DFT results

BaY2WTe6 (P21/m); r2SCAN+rVV10; formation enthalpy: -1.25 eV atom⁻¹
Cs3Li2Al3TiF18 (R3m); r2SCAN; crystallographic density Dx: 3.29 g/cc; energy relative to competing phases: 26 meV/atom; atomization energy per atom: 4.94 eV atom⁻¹
AuCrF7 (C2/c); r2SCAN+U+rVV10; total magnetic moment per atom: 0.00 μB per atom
CuZn3O3 (Cmc21); r2SCAN; formation enthalpy: -1.35 eV atom⁻¹
MgCrP4O12 (C2/c); the RPA on the spins' coupling (on r2SCAN+U's orbitals) (remark: too small to rank the orders); RPA ferromagnetic stabilization energy: 0.0 meV per magnetic atom
BiMoO4 (Pna21); r2SCAN+U; compression modulus: 88 GPa
Mg2CoCu3 (P-43m); r2SCAN; formation enthalpy: -0.06 eV atom⁻¹
titanium monoxide (Pm-3m); r2SCAN; crystallographic density Dx: 4.76 g/cc; atomization energy per atom: 6.42 eV atom⁻¹; DOS(EF): 0.569 per eV per atom; vs experiment: TiO (NaCl type, Fm-3m): density 4.93 g/cm³ (vacancies on both sublattices); TiO (phase not stated): cohesive energy 1238.8 kJ/mol (enthalpy of atomisation at 298.15 K)
NiIn2Sb3 (P63/mmc); r2SCAN+rVV10; V/N: 24.7 Å3/atom
CuSc3O6 (P2/c); r2SCAN; crystallographic density Dx: 4.50 g/cc; energy relative to competing phases: 71 meV/atom; atomization energy per atom: 6.28 eV atom⁻¹
Ba2CaY2C3 (P63/mmc); r2SCAN; V/N: 27.4 Å3/atom
Tl4TiO4 (P-1); r2SCAN; total magnetic moment per atom: 0.00 μB per atom